formula, space group, case, method, remark, result
vanadium pentoxide, "P4/n, #85", -, DFT-r2SCAN, -, magnetic moment per atom 0.00 μB/atom
CaLa2Sb2, I4/mmm, -, r2SCAN+rVV10, -, G-modulus 23 GPa; Young's modulus E 59 GPa
La3O12Sc5, "Ia-3d, #230", -, DFT-HSE06, -, computed min. direct gap 5.23 eV; computed electronic band gap Eg with SOC included 5.22 eV; density 4.88 g/cc; energy above the convex hull of competing phases 70 meV/atom
BaMg6Zn2, P4/mmm, -, vdW-DF-cx, -, computed Eg 0.00 eV
CuO3Ta, "R-3c, #167", temperature: 300, Boltzmann equation in r2SCAN, -, "r²SCAN-calculated mean κph at room temperature 4.32 W m-1 K-1; minimum over directions of the lattice thermal conductivity κl at room temperature from r2SCAN Boltzmann transport 4.12 W m-1 K-1; κL,max/κL,min at room temperature (r2SCAN, BTE) 1.14; average frequency-normalised phonon broadening at room temperature at the r2SCAN level 5.0 %; ratio of coherence conductivity κc to total lattice thermal conductivity κL at room temperature (BTE with the r2SCAN functional) 14.01 %"
Al2O6Te, "P42/mnm, #136", -, DFT-r2SCAN, -, "κL along a at room temperature (BTE, r2SCAN) 31.00 W m-1 K-1; component of the lattice thermal conductivity tensor along b at room temperature (DFT-r2SCAN, BTE) 31.00 W m-1 K-1; c-axis lattice thermal conductivity at room temperature from the Boltzmann transport equation with r2SCAN 35.65 W m-1 K-1; phonon mean free path at 50% cumulative lattice thermal conductivity at room temperature (BTE, r2SCAN) 96.7 nm; average lattice thermal conductivity κL at room temperature without isotope scattering (Boltzmann transport equation, r2SCAN) 33.73 W m-1 K-1; 4-phonon to total scattering rate ratio for heat-carrying modes (phonon BTE, r2SCAN, 300 K) 1.8 %"
Ca3Pd4Ge4, Immm, -, DFT-r2SCAN, -, formation energy from the elements -0.78 eV atom⁻¹
Ag2LiP2Pr, "P-3m1, #164", -, DFT-HSE06, 4f levels left out, computed Eg 0.10 eV